DFT results

YScSeS in P3m1 by GGA-PBE => density 4.80 g/cm^3, energy relative to competing phases 106 meV per atom, atomisation energy per atom 5.25 eV/atom, DOS at EF 0.64 per eV per atom
lithium copper antimonide Li₈Cu₃Sb₄ in P-43m, cubic by GGA-PBE => density 4.83 g/cm^3, energy relative to competing phases 26 meV per atom, atomisation energy per atom 2.72 eV/atom, DOS at EF 0.18 per eV per atom
rhenium oxide Re₂O₅ in C2/c, monoclinic by GGA-PBE => density 9.35 g/cm^3, energy relative to competing phases 77 meV per atom, atomisation energy per atom 5.99 eV/atom, DOS at EF 0.29 per eV per atom [measured: Re2O5 (tetragonal): density = 7 g/cm³]
sodium ruthenium tungsten oxide NaRuWO₆ in P2₁, monoclinic by r2SCAN+U => density 6.30 g/cm^3
sodium barium indium arsenide NaBaInAs₂ in I-4m2, tetragonal by r2SCAN+rVV10 => density 5.28 g/cm^3, energy relative to competing phases 51 meV per atom, atomisation energy per atom 3.26 eV/atom
lanthanum copper hafnium oxide LaCu₃Hf₄O₁₂ in Im-3, cubic by r²SCAN => density 8.65 g/cm^3, energy relative to competing phases 85 meV per atom, atomisation energy per atom 6.63 eV/atom, DOS at EF 0.43 per eV per atom
intermetallic YOs₂ in Fd-3m, cubic by r²SCAN => density 14.51 g/cm^3, energy relative to competing phases 44 meV per atom, atomisation energy per atom 7.07 eV/atom, DOS at EF 1.05 per eV per atom
intermetallic TaMoBe₄ in P-3m1, trigonal by r²SCAN => density 7.93 g/cm^3, atomisation energy per atom 5.08 eV/atom, DOS at EF 0.32 per eV per atom
orthorhombic BaI2 in Pnma by GGA-PBE => density 4.92 g/cm^3, energy relative to competing phases 9 meV per atom, atomisation energy per atom 3.32 eV/atom [measured: density = 5.15 g/cm³ (C23), cohesive energy = 3.55 eV per atom (heats of formation)]
Ta4FeP in P4/mcc by r²SCAN => density 14.37 g/cm^3, atomisation energy per atom 7.02 eV/atom, DOS at EF 0.46 per eV per atom [measured: density = 14.45 g/cm³ (Nb4CoSi type, X-ray density, X-ray diffraction)]
KAsTeO₆ in P312, trigonal by r2SCAN+rVV10 => density 4.34 g/cm^3, energy relative to competing phases -60 meV per atom, atomisation energy per atom 4.08 eV/atom
mercury palladium oxide HgPdO₂ in C2/m, monoclinic by r²SCAN => density 9.63 g/cm^3, energy relative to competing phases 49 meV per atom, atomisation energy per atom 3.01 eV/atom
ErCoB4 in Pbam by r²SCAN => density 8.08 g/cm^3, energy relative to competing phases -51 meV per atom, DOS at EF 0.29 per eV per atom
hexagonal K₂GeF₆ in P6₃mc, hexagonal by r²SCAN => density 3.38 g/cm^3, energy relative to competing phases -64 meV per atom, atomisation energy per atom 4.20 eV/atom [measured: K2GeF6 (hexagonal): density = 3.32 g/cm³]
Li11Mn5SbO18 in C2 by r2SCAN+U => density 4.13 g/cm^3, energy relative to competing phases 16 meV per atom
nickel osmium sulfide NiOsS₄ in P2₁/c, monoclinic by r²SCAN => density 6.89 g/cm^3, energy relative to competing phases 15 meV per atom, atomisation energy per atom 4.55 eV/atom
tantalum tungsten carbide TaWC₂ in R-3m, rhombohedral by r2SCAN+rVV10 => density 15.13 g/cm^3, energy relative to competing phases 230 meV per atom, atomisation energy per atom 8.27 eV/atom, DOS at EF 0.37 per eV per atom
SrNiSi₂O₆ in I4/m, tetragonal by r2SCAN+U => density 3.81 g/cm^3, energy relative to competing phases 108 meV per atom
Ag₂Mg₃C₉Cl₈ in P-3m1, trigonal by r2SCAN+rVV10 => density 3.02 g/cm^3, atomisation energy per atom 5.17 eV/atom, DOS at EF 0.004 per eV per atom
silver titanium oxide Ag₂TiO₃ in Imm2, orthorhombic by r2SCAN+rVV10 => density 7.06 g/cm^3, energy relative to competing phases 103 meV per atom, atomisation energy per atom 4.97 eV/atom, DOS at EF 0.06 per eV per atom
cubic Laves phase LuFe₂ by r²SCAN => density 10.14 g/cm^3, energy relative to competing phases 5 meV per atom, atomisation energy per atom 4.61 eV/atom, DOS at EF 1.01 per eV per atom
K₄VSb₃O₁₂ in R-3m, rhombohedral by r²SCAN => density 4.53 g/cm^3, energy relative to competing phases 85 meV per atom, atomisation energy per atom 4.38 eV/atom
BaMg₄SiAs₂ in P4/mmm, tetragonal by r2SCAN+rVV10 => density 3.57 g/cm^3, energy relative to competing phases 28 meV per atom, atomisation energy per atom 3.32 eV/atom
4H-ZnS by GGA-PBE => density 4.01 g/cm^3, energy relative to competing phases -542 meV per atom, atomisation energy per atom 2.90 eV/atom [measured: ZnS (phase not stated): density = 4100 kg/m³ (Ag-activated scintillator); ZnS (zinc blende, F-43m): cohesive energy = 609 kJ/mol]